Zr3Co8Al (R3m) / r²SCAN / energy cost of the most favourable interchange of two atoms of different species: -0.09 eV